Calculated properties

CpH adsorbed on Si-terminated HfSi(210) (axes b < c < a) by rev-vdW-DF2 (remark: this method missed its lab check) -> E_ads (negative if bound) -1.17 eV, reaction energy of formation from gaseous CH4 and gaseous H2 4.83 eV
amorphous HfO2 surface with an OH density of 6.7 nm⁻², H2O adsorbed on a full inhibitor layer of methanesulfonic acid (bound by MeSO3H + OH* → CH3SO3* + H2O; 4.2 per nm²), in-plane cell area 1.19 nm² by optB88-vdW//r2SCAN+rVV10 (remark: r2SCAN+rVV10 missed its lab check on layers' densities and losses; one patch of a glass that a learned potential made) -> E_ads of the molecule (negative = bound) -0.89 eV
bulk solid NiCl2 (space group R-3m), etch reaction NiCl2(s) + 2 PEt3(g) → NiCl2(PEt3)2(g) by r2SCAN+rVV10 (remark: another spin state is close in energy) -> total reaction energy per atom removed -0.92 eV
IGZO (space group P2/m, #10), aluminum–tin defect pair (AlGa–SnIn), Ga and Zn ordered in rows, charge +1, on the In site with 6 O at 2.17 to 2.23 Å, atom: O with 1 Al at 1.94 Å, 1 Sn at 2.13 Å and 2 In at 2.27 Å, 1.9 Å from the defect by PBEsol ΔSCF on r2SCAN geometries (remark: such values missed their lab check) -> O 1s core-level shift relative to the same site in the perfect crystal 0.51 eV, O 1s binding energy minus its site-averaged value in the defect-free lattice 0.39 eV
the gas-phase reaction Cd(OtBu)2 → Cd(OH)(OtBu) + Me2C=CH2 by ωB97M-V//PBE0-D3(BJ) (remark: not checked against measurements) -> enthalpy of activation at 298 K (one step) 248.5 kJ/mol, Gibbs free energy of activation at 298 K and 1 bar (one step) 243 kJ/mol, Gibbs free energy of activation at 500 K and 1 bar (one step) 239 kJ/mol, Gibbs free energy of activation at 700 K and 1 bar (one step) 235 kJ/mol
bare Cu(111) substrate, ordered monolayer of the amine C6H7N (R-NH2 → RNH2*, R = phenyl), packing density 5.21 molecules/nm², 2 per supercell by optB88-vdW on rev-vdW-DF2 geometries (remark: not checked against measurements; noisy by about 0.05 eV) -> work function Φ of the uncoated substrate 5.08 eV
amorphous Si3N4 with 4.3 NH2 and 4.3 NH per nm², reaction Mo(CO)6 → Mo(CO)5* + CO at a full inhibitor layer of butyltrihydroxysilane (bound by Si(nBu)(OH)3 + NH2* → SiC4H11O3* + NH3; 3.4 per nm²), less one molecule per cell,, 1.16 nm² cell by HSE06-D3(BJ)//r2SCAN+rVV10 (remark: not checked against measurements; its edge-sharing tetrahedra may be unusually reactive; one patch of a glass that a learned potential made; the reference layer relaxed to a lower form; the slab has a lower form) -> reaction energy before product desorption, relative to the separated reactants 0.81 eV, E(separated products) − E(separated reactants) 0.64 eV
[Cu(S2O3)(H2O)3](aq), square pyramidal, doublet, ligand bound by 1 S and 1 sulfuryl O; ligand, in any protonation state: thiosulfate by B3LYP-D4/C-PCM with no outer waters -> bond length from Cu to the ligand's sulfuryl O 2.007 Å, Cu–S bond distance to the ligand 2.324 Å, minimum Cu–O(H2O) bond distance 2.032 Å, length of the longest copper–water bond 2.286 Å
a 3-atom Mo cluster on graphene, lowest form found, unreacted with the surface by PBEsol (remark: the same calculation in r2SCAN+rVV10 missed its lab check) -> per-atom dissociation energy of the supported cluster into isolated adatoms 2.88 eV, ΔE per atom relative to bulk metal 3.84 eV, per-atom atomization energy of the supported cluster, to free atoms and the bare surface 3.28 eV
HCOOH adsorbed on Mo(110) precovered with 5.3 Cl per nm², 1.12 nm² cell by RPBE//rev-vdW-DF2 (remark: the same calculation in rev-vdW-DF2 missed its lab check on clean surfaces; the layer rearranges into a higher form than its reference, and a lower one may exist) -> E_ads (negative if bound) 0.10 eV, E_ads − E_ads(clean surface), positive if weaker 0.77 eV
gaseous CH3SiH2CH2SiH2F by ωB97X-D3(BJ) -> electric dipole magnitude 1.37 D
gaseous SiMe3(SH), name: trimethyl(sulfanyl)silane by ωB97X-D3(BJ) -> silicon–carbon distance (centre to ligand) 1.866 Å, Si-S internuclear distance 2.151 Å, narrowest C–Si–C angle 110 degrees, widest C–Si–C angle 111 degrees, smallest C–Si–S bond angle 105 degrees, θ_max(C–Si–S) 110 degrees
gaseous SiH3Me, name: methylsilane by binary-encounter-Bethe (BEB) theory on Hartree-Fock orbitals with an ωB97M-V threshold (remark: not checked against measurements) -> total electron-impact ionization cross section at the peak 7.31 Å², peak position of the electron-impact ionization cross section 66 eV
silicon, gold–fluorine defect pair (Au_Si–F_i), charge -1, spin 1/2, about Cs symmetry, nucleus: Au with 3 Si at 2.34 to 2.43 Å and 1 F at 2.47 Å, part of the defect, 2.43 Å from the atom with the most spin by PBEsol on HSE06 geometries (remark: a mean over unlike nuclei or directions; sensitive to the k-mesh) -> site spin magnetisation (Voronoi-cell integration) 0.119 electrons
the gas-phase ion-pair formation e⁻ + tmeda → CH3NCH2CH2N(CH3)2⁺ (rearranged) + CH3⁻ + e⁻, parent molecule: tetramethylethylenediamine by B2GP-PLYP-D3(BJ)//ωB97X-D3(BJ) (remark: not checked against measurements) -> thermodynamic threshold (T = 0 K) 8.02 eV
tungsten (space group Im-3m, #229), germanium replacing tungsten at the pure screw (1/2)⟨111⟩ dislocation, b = 1/2⟨111⟩, line direction ⟨111⟩, defect spacing of 8.2 Å along the line by r2SCAN on PBEsol geometries (remark: this method missed its lab check) -> Eb to the dislocation, positive if attractive 0.98 eV
rutile (titania), zinc interstitial (Zn_i) by HSE06 (remark: a lower state may be missing; a further charge may be stable; this method missed its lab check) -> maximum stable charge state, q_max 2 e, lowest stable net charge 0.00 e
a-In–Ga–Zn–O with cation ratio In:Ga:Zn = 1:4:1, O atom (bonded to 1 In and 3 Ga at 1.87 to 2.34 Å), no defects, quench #1 by HSE06 on r2SCAN geometries (remark: such values missed their lab check; a learned potential made the glass) -> nuclear quadrupole coupling constant C_Q of ¹⁷O 3.69 MHz
a-In–Ga–Zn–O with cation ratio In:Ga:Zn = 2:1:2, O atom (neighbours In at 2.02 Å (which has 4 O), In at 2.08 Å (6 O), Zn at 2.14 Å (5 O)), pristine structure from quench run 2, 1 eV line broadening, absolute energy scale set by the measured peak of ZnO by r2SCAN with half a core hole (remark: not checked against measurements; a learned potential made the glass) -> O K-edge absorption intensity at the top of peak 1 of 4 (as a cross section) 0.78 Mb, maximum cross-section σ_max of O K-edge absorption peak 2 of 4 0.72 Mb, O K-edge XANES peak cross-section (peak 3 of 4) 0.93 Mb, σ_abs at the 4th of 4 O K-edge maxima 0.49 Mb
β-gallia, fluorine substitutional on oxygen (FO), 4i site, CN = 3 (Ga), d_avg = 1.91 Å, optimal growth limit for incorporation, with μ_F − μ_F(elemental) = -3.82 eV and μ_O − μ_O(elemental) = -3.37 eV by r2SCAN with HSE06 band edges + a hydrogenic model with r2SCAN's band mass (remark: not checked against measurements) -> formation energy at the VBM for charge state 0 1.10 eV
C2H2 on α-cristobalite SiO2(101) with 4.9 single silanols per nm², molecular adsorbate, areal density 0.61 nm⁻² by r2SCAN+rVV10 (remark: at best metastable, as a reacted form is lower in r2SCAN+rVV10) -> adsorption-induced change in vacuum level, ΔE_vac -0.25 eV
a parallel bilayer of WSe2 in AbA AbA stacking, at -4% biaxial strain, sites lettered from the bottom, anions in capitals by HSE06-D3(BJ) on r2SCAN+rVV10 geometries (remark: not checked against measurements; sensitive to the layer spacing, which this method didn't relax) -> ΔE relative to AbA BcB stacking 129.65 meV per unit cell
gas-phase dissociative electron attachment e⁻ + InMe(NH2) → InMe⁻ + NH2 by r2SCAN-D4//ωB97X-D3(BJ) (remark: not checked against measurements) -> thermodynamic threshold (T = 0 K) 1.37 eV
Ni/Si-terminated NiSi(111) with adsorbed SiF3I by optB88-vdW//rev-vdW-DF2 (remark: the same calculation in rev-vdW-DF2 missed its lab check) -> E_ads (negative if bound) -0.48 eV, E_form using HF, SiH4, HI and H2 gases as references -5.07 eV
gas-phase dissociative ionization e⁻ + Zr(MeCp)2Me → Zr(MeCp)2⁺ + CH3 + 2 e⁻ by B2GP-PLYP-D3(BJ)//ωB97X-D3(BJ) (remark: not checked against measurements) -> thermodynamic threshold (T = 0 K) 8.00 eV
polar orthorhombic (Pca21) HfO2 with Ce on 6.25% of the cation sites, (001) film at -2% biaxial strain, one quasi-random Hf30Ce2O64 cell, uniform polarization reversal with oxygen crossing the cation planes, through Pbcm by r2SCAN+rVV10 -> mean anion displacement relative to the cations 0.703 Å, mean effective charge of an anion over its switching displacement -1.99 e
bare Pt(111), one impact of a neutral 4 eV Xe atom, incident at 45° from the normal, on a line that passes 0.92 Å from Pt at the top and 1.05 Å from Pt at the top, slab at 0 K, depths below the host's highest atom, negative above it by r2SCAN molecular dynamics (remark: one trajectory, not a mean) -> projectile depth at 1.3 fs -4.42 Å, projectile depth at 27.2 fs -3.97 Å, projectile depth at 53.7 fs -3.51 Å, projectile depth at 80.2 fs -3.04 Å, projectile depth at 107.2 fs -2.58 Å, projectile depth at 136.1 fs -2.18 Å
the gas-phase dissociative electron attachment e⁻ + IrF3(NH2) → IrF3 + NH2⁻ by PBE0-D3(BJ)//ωB97X-D3(BJ) (remark: not checked against measurements) -> thermodynamic threshold (T = 0 K) 2.65 eV
transition state in the aqueous oxidation of the Ge-H bond of Ge(SiH3)3-H (a cluster model of SiGe) by H2O2, 3 further explicit waters, etchant at 1 mol/L, one-step oxidation; at this point: Ge-O forms, H-O forms, Ge-H breaks, O-O breaks and 4 H transfers by ωB97M-V/SMD//B3LYP-D4 (remark: probably too high, as this functional overestimates saddles with a long O-O bond) -> Ge-H WBO (bond to leaving group) 0.60, intrinsic atomic orbital partial charge on the central germanium atom -0.09 e, q_IAO(leaving H) 0.07 e, bond order (Wiberg) of the nascent Ge–O bond 0.13
Ge (Fd-3m) with As on 3.12% of the Ge sites (1.4×10²¹ cm⁻³), periodic array of neutral dopants, at the undoped r2SCAN lattice, no spin-orbit coupling, conduction band edge taken at L by TASK on r2SCAN geometries (remark: the same calculation in HSE06 missed its lab check; the band edge that is followed isn't the host's outermost in this method) -> theoretical Eg(charged) − Eg(neutral) for the undoped host with as many extra electrons in jellium -0.023 eV
reaction Ti(HN(CH3)2)(N(CH3)2)2Cp(NH)* → Ti(N(CH3)2)2Cp(NH)* + HN(CH3)2* on N/Ti-terminated TiN(100) by RPBE//rev-vdW-DF2 (remark: this method puts whole depositions too far uphill) -> reaction energy for separately adsorbed reactants and products -0.48 eV
wurtzite GaN with 16.7% Zn and 16.7% Ti on the cation sublattice, 0 GPa, Ga32Zn8Ti8N48 quasirandom supercell, single configuration, one polar domain by HSE06 (remark: the same calculation in r2SCAN+rVV10 missed its lab check) -> piezoelectric charge constant d33 4.0 pm/V, piezoelectric charge constant d31 -1.8 pm/V, piezoelectric charge constant d15 -2.3 pm/V, thin-film piezoelectric coefficient d33,f along c, substrate-clamped 2.77 pm/V